{"compound": "Zr3GeO8(103) (I-42m) with a SrMg2Bi2(10-11) (P-3m1) overlayer", "method": "r²SCAN+rVV10", "separation work [J/m2]": 1.78, "minimum distance across the interface d_min [Å]": 1.95, "dipole potential step across the interface [eV]": -1.18}
{"compound": "Sr3Sn2O7(100) (Cmcm) with a CdS(100) (F-43m) overlayer", "method": "r²SCAN+rVV10", "separation work [J/m2]": 0.93, "minimum distance across the interface d_min [Å]": 2.20, "dipole potential step across the interface [eV]": 1.64}
{"compound": "CuPN2(101) (I-42d) with a VN(100) (Fm-3m) overlayer", "method": "r²SCAN+rVV10", "remark": "this method failed a lab check: work of separation", "separation work [J/m2]": 1.80}
{"compound": "Pnnm NiSb2(101) on R-3m CuInO2(01-12)", "method": "r²SCAN+rVV10", "remark": "this method failed a lab check: work of separation", "separation work [J/m2]": 0.86}
{"compound": "Ti6Ge5(010) (Ibam) with a Ti(0001) (P63/mmc) overlayer", "method": "r²SCAN+rVV10", "separation work [J/m2]": 4.16, "minimum distance across the interface d_min [Å]": 2.56, "contact potential difference [eV]": -0.18}
{"compound": "Fdd2 PtF4(100) on R-3 In6WO12(0001)", "method": "r²SCAN+rVV10", "separation work [J/m2]": 0.82, "minimum distance across the interface d_min [Å]": 2.00, "dipole potential step across the interface [eV]": 2.40}
{"compound": "R-3m NaHoS2(10-14) on R-3m CdCN2(01-12)", "method": "r²SCAN+rVV10", "separation work [J/m2]": 0.68, "minimum distance across the interface d_min [Å]": 2.42, "dipole potential step across the interface [eV]": 0.26}
{"compound": "Pmn21 Cu2ZnSiS4(010) on P-3m1 SrZn2As2(0001)", "method": "r²SCAN+rVV10", "separation work [J/m2]": 0.54, "minimum distance across the interface d_min [Å]": 2.38, "dipole potential step across the interface [eV]": 0.07}
{"compound": "Rb2S3(100) (Cmc21) with a GaP(110) (F-43m) overlayer", "method": "r²SCAN+rVV10", "separation work [J/m2]": 0.64, "minimum distance across the interface d_min [Å]": 2.39, "dipole potential step across the interface [eV]": 1.12}
{"compound": "P4/ncc Sr3SiO5(101) on Fm-3m SrSe(100)", "method": "r²SCAN+rVV10", "separation work [J/m2]": 0.82, "minimum distance across the interface d_min [Å]": 2.35, "dipole potential step across the interface [eV]": -0.28}
{"compound": "MgV2O6(10-1) (C2/m) with a CdSe(10-10) (P63mc) overlayer", "method": "r²SCAN+rVV10", "separation work [J/m2]": 0.32, "minimum distance across the interface d_min [Å]": 2.45, "dipole potential step across the interface [eV]": 0.51}
{"compound": "CoAl(110) on top of B-terminated TaB2(0001)", "method": "r²SCAN+rVV10", "ideal work of separation (W_sep) [J/m2]": 3.72, "work of adhesion (capped at twice the metal surface energy) [J/m2]": 3.72, "wetting angle θ [degrees]": 67, "interface spacing [Å]": 1.88}
{"compound": "SrMg2Bi2(0001) (P-3m1) with a HfB2(0001) (P6/mmm) overlayer", "method": "r²SCAN+rVV10", "remark": "this method failed a lab check: work of separation", "separation work [J/m2]": 1.95}
{"compound": "BaGeO3(001) (P212121) with a HfSiO4(110) (I41/amd) overlayer", "method": "r²SCAN+rVV10", "separation work [J/m2]": 0.60, "minimum distance across the interface d_min [Å]": 2.09, "dipole potential step across the interface [eV]": 2.24}
{"compound": "CoAl(110) on top of tetragonal zirconia-structured ZrO2(001)", "method": "r²SCAN+rVV10", "remark": "this method failed a lab check: a work of adhesion's change between two substrates", "ideal work of separation (W_sep) [J/m2]": 1.24, "work of adhesion (capped at twice the metal surface energy) [J/m2]": 1.24, "wetting angle θ [degrees]": 122}
{"compound": "Ca4As2O(001) (I4/mmm) with a ZrSiS(001) (P4/nmm) overlayer", "method": "r²SCAN+rVV10", "remark": "this method failed a lab check: work of separation", "separation work [J/m2]": 0.57}